hydroxylated m-HfO2(-111) with 2.3 terminal and 2.3 bridging OH groups per nm², band of the C-C stretch of CH3 bonded to C (mixed with the rock of CH3 bonded to C; the lower in wavenumber of 2 such; one mode per cell) at the reacting site after the step OH* + EtSH → SEt* + H2O, cell area 1.3 nm² / rev-vdW-DF2 (remark: not checked against measurements; the product may have lower forms) / IR band intensity per simulation cell (electric field along the surface normal) 0.6 km/mol
otherwise H-covered Si(110), band of the Ge-B stretch of BH2 bonded to Ge (one mode per cell) at the reacting site after the step BH3(g) → BH2* + H* (at two bonded surface atoms (bare Ge and bare Ge)), 1.3 nm² cell / r2SCAN+rVV10 (remark: not checked against measurements; the product may have lower forms) / IR band intensity per simulation cell (electric field along the surface normal) 1.6 km/mol
SiO2 (amorphous, surface OH: 4.1 nm⁻²), band of the skeletal bend at CH bonded to two C and Ru (mixed with the bend of CH bonded to two C and Ru; skeletal bend at Ru bonded to five C and two O; one mode per cell) at the reacting site before the step O-H* + O-Ru(EtCp)* → (O)2Ru* + EtCpH (earlier: Ru(EtCp)(dmpd) binds at O-H and loses dmpd as Hdmpd; dmpd = 2,4-dimethylpentadienyl), cell area 1.5 nm² / rev-vdW-DF2 (remark: not checked against measurements; one small patch, and a learned potential made the glass) / IR band intensity per simulation cell (electric field along the surface normal) 0.1 km/mol
β-Si3N4(0001) surface terminated with 6.0 NH2 and 6.0 NH per nm², band of the bend of NH bonded to two Si (the highest in wavenumber of 3 such; one mode per cell) at the reacting site after the step N-H* + HfBr4 → N-HfBr3* + HBr, cell area 1.5 nm² / rev-vdW-DF2 (remark: not checked against measurements; the product may have lower forms) / IR band intensity per simulation cell (electric field along the surface normal) 0.0 km/mol
bare Ru(0001) surface, band of the symmetric Ru-N stretch of NH2 bonded to two Ru (2 modes per cell) at the reacting site after the step N2H4 → NH2* + NH2* (N2H4 dissociates at its N-N bond), cell area 1.0 nm² / PBEsol (remark: not checked against measurements; the product may have lower forms) / IR band intensity per simulation cell (electric field along the surface normal) 0.5 km/mol
otherwise H-covered Ge(110), band of the antisymmetric P-H stretch of PH2 bonded to Ge (one mode per cell) at the reacting site after the step PH3(g) → PH2* + H* (at two bonded surface atoms (bare Ge and bare Ge)), 1.4 nm² cell / rev-vdW-DF2 (remark: not checked against measurements; the product may have lower forms) / IR band intensity per simulation cell (electric field along the surface normal) 0.1 km/mol
bare Mo(110) surface, band of the rock of CH3 bonded to Si (mixed with the rock of CH3 bonded to Mo and Si; the lower in wavenumber of 2 such; one mode per cell) at the reacting site after the step SiHMe3 → SiMe3* + H*, cell area 1.1 nm² / rev-vdW-DF2 (remark: not checked against measurements; the product may have lower forms) / IR band intensity per simulation cell (electric field along the surface normal) 0.4 km/mol
clean alpha-Al2O3 (0001), band of the symmetric N-C stretch of CH3 bonded to N (mixed with the rock of CH3 bonded to N; the higher in wavenumber of 2 such; one mode per cell) at the reacting site after the step SiMe2(NMe2)2 → SiMe2(NMe2)* + NMe2*, cell area 1.4 nm² / PBEsol (remark: not checked against measurements; other bonds also changed, which the equation doesn't show; the product may have lower forms) / IR band intensity per simulation cell (electric field along the surface normal) 46 km/mol
InGaZnO4 (amorphous, surface OH: 6.9 nm⁻²), band of the Ga-O stretch of OH bonded to Ga (mixed with the Sn-O stretch of O bonded to Ga, In and Sn; Ga-O stretch of O bonded to Ga, In and Sn; 2 modes per cell) at the reacting site after the step O-SnMe3* + H2O → O-SnMe2(OH)* + CH4 (earlier: SnMe4 binds at O-H and loses Me as CH4), cell area 1.2 nm² / PBEsol (remark: not checked against measurements; one small patch, and a learned potential made the glass; another conformer than in r2SCAN+rVV10; the product may have lower forms) / IR band intensity per simulation cell (electric field along the surface normal) 83 km/mol
iridium(111) carrying a quarter monolayer of oxygen in fcc hollows, (2×2), band of the rock of CH2 bonded to C and Ir (mixed with the skeletal bend at C bonded to three C and Ru; one mode per cell) at the reacting site after the step Ru(EtCp)2 → C14H17Ru* + H* (Ru(EtCp)2 dissociates at a C-H bond of an ethyl's CH3), cell area 1.0 nm² / rev-vdW-DF2 (remark: not checked against measurements; the product may have lower forms) / IR band intensity per simulation cell (electric field along the surface normal) 0.1 km/mol
AlN(10-10) passivated with one NH2 group on every outermost Al and one H atom on every outermost N, band of the Mo-O stretch of O bonded to Mo (mixed with the bend of NH bonded to Al and Mo; the higher in wavenumber of 2 such; one mode per cell) at the reacting site after the step N-H* + MoO2Cl2 → N-MoO2Cl* + HCl, cell area 0.9 nm² / r2SCAN+rVV10 (remark: not checked against measurements; the product may have lower forms) / IR band intensity per simulation cell (electric field along the surface normal) 3.0 km/mol
(001) facet of monoclinic ZrO2 hydroxylated to 7.5 bridging OH sites per nm², band of the rock of CH3 bonded to Si (mixed with the antisymmetric Si-C stretch of CH3 bonded to Si; bend of OH bonded to two Zr; the 3rd highest in wavenumber of 3 such; 2 modes per cell) at the reacting site after the step O-H* + SiMe3(NMe2) → O-SiMe3* + HNMe2, cell area 1.1 nm² / rev-vdW-DF2 (remark: not checked against measurements; the product may have lower forms) / IR band intensity per simulation cell (electric field along the surface normal) 11 km/mol
diamond(111) with 1 ML of H (one on each surface C atom), band of the antisymmetric C-H stretch of CH3 bonded to N (the higher in wavenumber of 2 such; 3 modes per cell) at the reacting site after the step C-H* + Hf(NMe2)4 → C-Hf(NMe2)3* + HNMe2, cell area 0.9 nm² / rev-vdW-DF2 (remark: not checked against measurements; the product may have lower forms) / IR band intensity per simulation cell (electric field along the surface normal) 7.8 km/mol
amorphous Si2N2O with 1.7 NH2, 3.4 OH and 3.4 NH per nm², band of the bend of OH bonded to Si (mixed with the rock of NH2 bonded to Si; antisymmetric Si-N stretch of NH bonded to two Si; the 3rd highest in wavenumber of 3 such; one mode per cell), 1.2 nm² cell / PBEsol (remark: not checked against measurements; one small patch, and a learned potential made the glass; rough, from few k-points) / infrared band strength per cell, summed over the two in-plane axes 160 km/mol